{"compound": "α-Al2O3", "system": "Hf_Al–V_Al, charge +2, spin 2, about C1 symmetry, nucleus: O with 3 Al at 1.84 to 2.01 Å, 3.07 Å from the atom with the most spin", "method": "HSE", "remark": "the ground state is unsure", "principal ¹⁷O hyperfine value (smallest in size) [MHz]": 15.9, "principal ¹⁷O hyperfine value (middle in size) [MHz]": 16.1, "principal ¹⁷O hyperfine value (largest in size) [MHz]": -68.6, "core-polarization part of the isotropic ¹⁷O hyperfine coupling [MHz]": 23.7}
{"compound": "monoclinic Ga2O3", "system": "Sb_Ga, charge +1, spin 1/2, on the Ga site with 6 O at a mean 2.00 Å, about Cs symmetry, nucleus: O with 3 Ga at 1.89 to 2.15 Å and 1 Sb at 2.09 Å, 2.09 Å from the atom with the most spin", "method": "HSE", "remark": "this charge is never the stable one", "principal ¹⁷O hyperfine value (smallest in size) [MHz]": -70.2, "principal ¹⁷O hyperfine value (middle in size) [MHz]": -70.2, "principal ¹⁷O hyperfine value (largest in size) [MHz]": -110, "core-polarization part of the isotropic ¹⁷O hyperfine coupling [MHz]": 9.79}
{"compound": "α-quartz GeO2", "system": "Mg_Ge, charge -1, spin 1/2, about C2 symmetry, nucleus: O with 2 Ge at 1.74 to 1.75 Å, 2.93 Å from the atom with the most spin, mean of 2 alike", "method": "HSE", "principal ¹⁷O hyperfine value (smallest in size) [MHz]": 4.46, "principal ¹⁷O hyperfine value (middle in size) [MHz]": 4.51, "principal ¹⁷O hyperfine value (largest in size) [MHz]": -5.78, "core-polarization part of the isotropic ¹⁷O hyperfine coupling [MHz]": 2.78}
{"compound": "ordered Hf0.5Zr0.5O2", "space_group": "Pc", "system": "Al_Hf–N_O, polar orthorhombic phase, Hf and Zr in alternate (001) planes, charge +3, spin 1/2, on the O site with 2 Hf and 1 Zr at a mean 2.11 Å, about C1 symmetry, nucleus: O with 1 N at 1.32 Å, 1 Hf at 2.16 Å and 1 Zr at 2.54 Å, 1.32 Å from the atom with the most spin", "method": "HSE", "principal ¹⁷O hyperfine value (smallest in size) [MHz]": 16.1, "principal ¹⁷O hyperfine value (middle in size) [MHz]": 18.3, "principal ¹⁷O hyperfine value (largest in size) [MHz]": -106, "core-polarization part of the isotropic ¹⁷O hyperfine coupling [MHz]": 32.7}
{"compound": "monoclinic HfO2", "system": "C_O–Zr_Hf, charge +3, spin 1/2, on the O site with 3 Hf at a mean 2.08 Å, about C1 symmetry, nucleus: O with 1 C at 1.38 Å, 1 Hf at 2.19 Å and 1 Zr at 2.22 Å, 1.38 Å from the atom with the most spin", "method": "HSE", "principal ¹⁷O hyperfine value (smallest in size) [MHz]": 5.91, "principal ¹⁷O hyperfine value (middle in size) [MHz]": 7.69, "principal ¹⁷O hyperfine value (largest in size) [MHz]": -49.1, "core-polarization part of the isotropic ¹⁷O hyperfine coupling [MHz]": 14.2}
{"compound": "tetragonal ZrSiO4", "space_group": "I4_1/amd", "system": "Y_Zr–H_i, charge -1, spin 1/2, about C1 symmetry, nucleus: O with 1 H at 0.98 Å, 1 Si at 1.68 Å, 1 Zr at 2.33 Å and 1 Y at 2.50 Å, 2.33 Å from the atom with the most spin", "method": "HSE", "remark": "this charge is never the stable one", "principal ¹⁷O hyperfine value (smallest in size) [MHz]": 4.08, "principal ¹⁷O hyperfine value (middle in size) [MHz]": 6.62, "principal ¹⁷O hyperfine value (largest in size) [MHz]": 6.83, "core-polarization part of the isotropic ¹⁷O hyperfine coupling [MHz]": -0.08}
{"compound": "monoclinic ZrO2", "system": "Nb_Zr–O_i, charge 0, spin 1/2, about C1 symmetry, nucleus: O with 1 O at 2.03 Å and 3 Zr at 2.10 to 2.21 Å, 2.03 Å from the atom with the most spin", "method": "HSE", "remark": "this charge is never the stable one", "principal ¹⁷O hyperfine value (smallest in size) [MHz]": 14.8, "principal ¹⁷O hyperfine value (middle in size) [MHz]": 15.6, "principal ¹⁷O hyperfine value (largest in size) [MHz]": -187, "core-polarization part of the isotropic ¹⁷O hyperfine coupling [MHz]": 58.8}
{"compound": "cubic Y2O3", "system": "H_i–H_i, charge +1, spin 1/2, about C1 symmetry, nucleus: O with 4 Y at 2.24 to 2.32 Å and 1 H at 2.54 Å, 2.54 Å from the atom with the most spin", "method": "HSE", "remark": "this charge is never the stable one", "principal ¹⁷O hyperfine value (smallest in size) [MHz]": -3.71, "principal ¹⁷O hyperfine value (middle in size) [MHz]": -3.80, "principal ¹⁷O hyperfine value (largest in size) [MHz]": -31.0, "core-polarization part of the isotropic ¹⁷O hyperfine coupling [MHz]": 7.57}
{"compound": "bixbyite In2O3", "space_group": "Ia-3", "system": "Sn on In's site next to interstitial O, charge 0, spin 1/2, on the In site with 6 O at a mean 2.19 Å, about C1 symmetry, nucleus: O with 1 Sn at 2.08 Å, 2 In at 2.09 to 2.16 Å and 1 O at 2.14 Å, 2.14 Å from the atom with the most spin", "method": "HSE", "remark": "this charge is never the stable one", "principal ¹⁷O hyperfine value (smallest in size) [MHz]": -15.3, "principal ¹⁷O hyperfine value (middle in size) [MHz]": -16.2, "principal ¹⁷O hyperfine value (largest in size) [MHz]": -195, "core-polarization part of the isotropic ¹⁷O hyperfine coupling [MHz]": 51.6}
{"compound": "MgO", "system": "Sc_Mg, charge 0, spin 1/2, about D4h symmetry, nucleus: O with 6 Mg at 2.09 to 2.11 Å, 4.71 Å from the atom with the most spin, mean of 8 alike", "method": "HSE", "principal ¹⁷O hyperfine value (smallest in size) [MHz]": -0.89, "principal ¹⁷O hyperfine value (middle in size) [MHz]": -0.91, "principal ¹⁷O hyperfine value (largest in size) [MHz]": -1.38, "core-polarization part of the isotropic ¹⁷O hyperfine coupling [MHz]": 0.03}
{"compound": "α-quartz SiO2", "space_group": "P3_221", "system": "C_Si–Li_i, charge 0, spin 1/2, about C1 symmetry, nucleus: O with 1 C at 1.32 Å and 1 Si at 1.61 Å, 1.32 Å from the atom with the most spin", "method": "HSE", "principal ¹⁷O hyperfine value (smallest in size) [MHz]": -36.0, "principal ¹⁷O hyperfine value (middle in size) [MHz]": -36.9, "principal ¹⁷O hyperfine value (largest in size) [MHz]": -85.9, "core-polarization part of the isotropic ¹⁷O hyperfine coupling [MHz]": 11.2}
{"compound": "rutile SnO2", "space_group": "P42/mnm", "system": "Ga on Sn's site next to In on Sn's site, charge -1, spin 1/2, about Cs symmetry, nucleus: O with 1 Ga at 2.13 Å, 1 Sn at 2.16 Å and 1 In at 2.28 Å, with the most spin", "method": "HSE", "principal ¹⁷O hyperfine value (smallest in size) [MHz]": 81.3, "principal ¹⁷O hyperfine value (middle in size) [MHz]": 82.9, "principal ¹⁷O hyperfine value (largest in size) [MHz]": -317, "core-polarization part of the isotropic ¹⁷O hyperfine coupling [MHz]": 115}
{"compound": "tetragonal SrTiO3", "space_group": "I4/mcm", "system": "Cr_Ti, charge +1, spin 1/2, about C1 symmetry, nucleus: O with 1 Cr at 1.76 Å, 1 Ti at 2.26 Å and 3 Sr at 2.60 to 2.80 Å, 1.76 Å from the atom with the most spin", "method": "HSE", "remark": "some of the distortion may be the host's own", "principal ¹⁷O hyperfine value (smallest in size) [MHz]": -2.10, "principal ¹⁷O hyperfine value (middle in size) [MHz]": 10.2, "principal ¹⁷O hyperfine value (largest in size) [MHz]": 11.3, "core-polarization part of the isotropic ¹⁷O hyperfine coupling [MHz]": -11.2}
{"compound": "zircon-type HfSiO4", "system": "B_Si–V_O, charge 0, spin 1/2, about Cs symmetry, nucleus: O with 1 B at 1.39 Å and 2 Hf at 2.25 Å, 4.42 Å from the atom with the most spin", "method": "HSE", "principal ¹⁷O hyperfine value (smallest in size) [MHz]": -4.00, "principal ¹⁷O hyperfine value (middle in size) [MHz]": -4.04, "principal ¹⁷O hyperfine value (largest in size) [MHz]": -14.0, "core-polarization part of the isotropic ¹⁷O hyperfine coupling [MHz]": 2.04}